compound & space group & system & functional & remark & result \\
\hline
monoclinic Mg$_{4}$ZnO$_{5}$(100) slab & C2/m & 8.6 Å film & rigid-ion Morse (force field) & - & surface energy 2.87 J/m² \\
monoclinic CuGaAsCl & Cc & - & PBE & doubtful: the gap is so narrow that the bands may be inverted & hole mass (harmonic mean over directions) 0.264 m_e \\
NiCu3 & R-3m & (11-20) surface, 4.9 Å film & LDA & - & surface energy 2.40 J/m² \\
triclinic Ba$_{2}$SrSi$_{6}$ & P$\bar{1}$ & potassium substituting for barium, 1 in 8 & PET-MAD-S 1.6 (machine-learned potential) & - & substitution energy 1.07 eV \\